| compound | space group | system | method | remark | result |
|---|---|---|---|---|---|
| GaSi2Sr | P4/mmm, #123 | at 0.5 GPa | r2SCAN | doubtful | lattice constant c 4.302 Å |
| TiBiFe2O6 | R3 | -1% biaxial strain in the (11-20) plane | PBEsol | - | lattice constant c 13.92 Å; calculated density 6.913 g/cm3; nearest-neighbor distance averaged over all atoms 1.981 Å; shortest Ti–X distance (X in the first shell) 1.932 Å; longest Ti bond length in the first coordination shell 2.054 Å; ε⊥ (normal to the (11-20) plane) 1.046 % |